{"compound": "Y2H3F", "space_group": "Pn-3m, #224", "system": "(111) surface", "method": "r2SCAN", "electron work function [eV]": 2.57}
{"compound": "BaTaO3 (barium tantalum oxide)", "space_group": "Pm-3m, #221", "system": "(100) surface", "method": "r2SCAN+rVV10", "electron work function [eV]": 2.03}